Simulation summary

We ran r2SCAN+rVV10 on P42/nmc tetragonal Hf0.5Zr0.5O2 containing 6.25% zinc and 6.25% tungsten on the metal sites (stress-free, one quasi-random Hf14Zr14Zn2W2O64 cell) and found that its effective coordination number of Zn is 4.2, its mean bond length of Zn is 2.014 Å, its effective coordination number of Hf is 6.2, its mean bond length of Hf is 2.120 Å, its effective coordination number of Zr is 6.3 and its mean bond length of Zr is 2.133 Å.
We ran HISS on an N vacancy with added O near the interface of Si3N4 on the polar faces of GaN (6.0 Å into the GaN from interface 2, the N face, (000-1), of GaN against Si3N4) (remark: one site in one model; not checked against measurements) and found that its passivation reaction energy (negative if exothermic) exchanging atoms with O2 molecules (Fermi level at mid-gap of GaN) is -5.60 eV and its passivation reaction energy (negative if exothermic) from H2O, releasing H2 (Fermi level at mid-gap of GaN) is -2.84 eV.
When an H atom (of a hydroxyl; nearest O at 0.970 and 2.47 Å; its O has In at 2.12 Å (which has 6 O), In at 2.17 Å (5 O)) at interstitial H (charge -1; as a hydroxyl; nearest metals In at 2.6 Å, In at 2.6 Å, Zn at 2.8 Å, In at 2.9 Å and Zn at 3.1 Å) in amorphous In-Ga-Zn oxide (In:Ga:Zn = 2:1:2) is calculated with HSE06 on r2SCAN geometries (remark: such values missed their lab check, which had only other elements; a learned potential made the glass; it may ionize in a larger cell; metals trap two of the electrons, and in HSE06 such forms are almost never as stable as charge +1), the quadrupole coupling C_Q of ²H is 0.290 MHz and the field-gradient asymmetry η is 0.05.
We ran r2SCAN meta-GGA on an In atom (bonded to 5 O; to 6 O without the defect; 2.41 Å from the defect) at an O vacancy (charge 0; the missing O was bonded to 2 In, 1 Ga and 1 Zn; nearest metals Zn at 1.7 Å, Ga at 2.0 Å, In at 2.4 Å, In at 2.6 Å and Ga at 3.2 Å) in amorphous In-Ga-Zn-O (In:Ga:Zn = 4:1:1) (remark: such values missed their lab check, which had only other elements; a learned potential made the glass) and found that its quadrupole coupling C_Q of ¹¹⁵In is -159 MHz and its field-gradient asymmetry η is 0.68.
When aqueous Si–N hydrolysis of the SiF3-NHSiH3 cluster model of SiN_x with water as the attacking species (no further explicit waters, etchant at 1 mol/L, associative path) is calculated with ωB97M-V/SMD//B3LYP-D4 (remark: this method missed its lab check; ωB97M-V's Si-N barriers are far below those from measured etch rates), the gas-phase electronic part of the Gibbs energy barrier at 25 °C is 82.9 kJ/mol, the continuum solvation part of the Gibbs energy barrier at 25 °C is -5.2 kJ/mol, the zero-point part of the Gibbs energy barrier at 25 °C is 0.7 kJ/mol, the thermal enthalpy part of the Gibbs energy barrier at 25 °C is -4.0 kJ/mol and the entropic (-TΔS) part of the Gibbs energy barrier at 25 °C is 30.8 kJ/mol.
When an In atom (bonded to 5 O; to 6 O without the defect; 2.13 Å from the defect) at an O vacancy with one H 3.4 Å away (charge -1; as H on metal; the missing O was bonded to 1 In, 1 Ga and 2 Zn; the metals nearest to the vacant site are In at 1.4 Å, In at 2.1 Å, In at 2.1 Å, Zn at 3.0 Å and Ga at 3.4 Å) in amorphous In-Ga-Zn-O (In:Ga:Zn = 4:2:3) is calculated with r2SCAN meta-GGA (remark: not checked against measurements; a learned potential made the glass; metals trap two of the electrons, and in HSE06 such forms are almost never as stable as charge +1; without the cell's charged background, about 0.2 eV higher per unit of positive charge; with the core hole its sign may differ), the initial-state In 1s binding-energy shift (relative to its element's mean in the defect-free film) is 0.33 eV and the initial-state In 1s binding-energy shift (relative to the same atom without the defect) is 0.40 eV.
We ran ωB97M-V/SMD//B3LYP-D4 on the Si(NHSiH3)(NH2)2-NH2 + 2 HF reaction in water (Si–N cleavage, silicon nitride cluster model) (3 further explicit waters, etchant at 1 mol/L, its parts already together, associative path) (remark: this method missed its lab check; ωB97M-V's Si-N barriers are far below those from measured etch rates) and found that its gas-phase electronic part of the Gibbs energy barrier at 25 °C is 44.1 kJ/mol, its continuum solvation part of the Gibbs energy barrier at 25 °C is -5.9 kJ/mol, its zero-point part of the Gibbs energy barrier at 25 °C is 2.0 kJ/mol, its thermal enthalpy part of the Gibbs energy barrier at 25 °C is -2.4 kJ/mol and its entropic (-TΔS) part of the Gibbs energy barrier at 25 °C is 4.8 kJ/mol.
We ran RPBE//rev-vdW-DF2 on the reaction of adsorbed SiH4 with adsorbed Cl to give adsorbed SiH3 and adsorbed HCl on Ru(0001) pre-covered with 5.9 Cl atoms per nm² (1.02 nm² cell) and found that its reverse activation barrier from the separately adsorbed products is 1.17 eV.
We ran r2SCAN meta-GGA on an O atom (bonded to 2 Ga and 1 Zn; to 2 Ga and 2 Zn without the defect; 3.39 Å from the defect) at two interstitial H from a split H2 (charge 0; as one H on metal and a hydroxyl; the metals nearest to either H are Zn at 1.6 Å, Ga at 2.5 Å, Zn at 2.5 Å, Ga at 3.2 Å and In at 3.7 Å) in amorphous InGaZnO4 with a low mass density of 4.75 g cm⁻³ (remark: such values missed their lab check; a learned potential made the glass) and found that its quadrupole coupling C_Q of ¹⁷O is 4.25 MHz and its field-gradient asymmetry η is 0.67.
We ran ωB97M-V//r2SCAN+rVV10 on the reaction Ba(C2H5)* + F* + C2H6(g) → Ba(C2H5)2* + HF(g) at a top Ba atom (originally bonded to 7 F) on (111) facet of BaF2 (1.48 nm² cell) (remark: not checked against measurements) and found that its reaction energy of the ligand's uptake is 3.17 eV.
We ran HSE06 on r2SCAN geometries on an In atom (bonded to 5 O at 2.09 to 2.25 Å) in amorphous In-Ga-Zn oxide (In:Ga:Zn = 2:1:3) (defect-free, quenched sample 4) (remark: such values missed their lab check, which had only other elements; a learned potential made the glass; the sign means little, as η is near 1) and found that its quadrupole coupling C_Q of ¹¹⁵In is 169 MHz.
When the gas-phase insertion YCl3 + SiCl2 → Y(SiCl3)Cl2 is calculated with collision-limit rate theory on r2SCAN-D4//ωB97X-D3(BJ) (remark: the same calculation in ωB97M-V missed its lab check on rates; no saddle was found, and the real rate may be far lower; a species has a lower isomer; may be far slower at low pressure; the bond is only partly broken in the product), the log10 of an upper bound on the rate constant in cm³ molecule⁻¹ s⁻¹ (100 °C, high-pressure limit) is -9.6, the log10 of an upper bound on the rate constant in cm³ molecule⁻¹ s⁻¹ (200 °C, high-pressure limit) is -9.5, the log10 of an upper bound on the rate constant in cm³ molecule⁻¹ s⁻¹ (300 °C, high-pressure limit) is -9.5 and the log10 of an upper bound on the rate constant in cm³ molecule⁻¹ s⁻¹ (400 °C, high-pressure limit) is -9.4.